Computed values

With RPBE ΔSCF on r²SCAN+rVV10 geometries, we obtain for a surface Ru atom (bonded to 9 Ru, and to S of the adsorbate; 0.1 Å above the adsorbate-free surface's top heavy atom; one of 2 alike) beside intact adsorbed EtSH on clean Ru(0001) surface (at a coverage of 0.99/nm²) (remark: its lab check passed, but had no case like this; at best metastable, as a reacted form is lower) a core-level Ru 3d5/2 binding energy (from the Fermi level, calibrated to one measured line) of 279.77 eV and a core-level Ru 3d5/2 binding-energy shift (relative to the substrate's own line) of -0.23 eV. With HISS, we obtain for Cd on Hf's site in monoclinic HfO2 [P21/c] (net spin 1 μB at charge +1 and 0 μB at charge 0) (remark: the same atoms are lower as another defect; this method missed its lab check) a transition level above valence band (+1/0) of 1.16 eV and a transition level below conduction band (+1/0) of 5.42 eV.